With DFT (r2SCAN), we obtain for Ta3MnB3 (Cmcm) a K_0 of 275 GPa. Calculations on WMo3 (Fm-3m) with DFT (r2SCAN) yield a K_0 of 285 GPa.